[r2SCAN ΔSCF on r2SCAN+rVV10 geometries] monoclinic HfO2(-111) hydroxylated to 2.3 bridged and 2.3 terminal OH groups/nm², surface Hf atom (bonded to 6 O, and to N of the adsorbate; 1.8 Å below the adsorbate-free surface's top heavy atom; one of 2 alike) beside the adsorbed product of the step O-H* + Ga(NMe2)3 → O-Ga(NMe2)2* + HNMe2, adsorbate coverage of 0.76 per nm² (remark: its lab check passed, but had no case like this; the product may have lower forms; less sure for a transition metal in a compound): hafnium 4f7/2 core-electron binding energy shift (ΔCEBE) from the same level in the substrate = 0.09 eV, initial-state part of BE(Hf 4f7/2) − BE(substrate Hf 4f7/2) = 0.07 eV, screening component of the substrate-referenced hafnium 4f7/2 binding-energy shift = 0.02 eV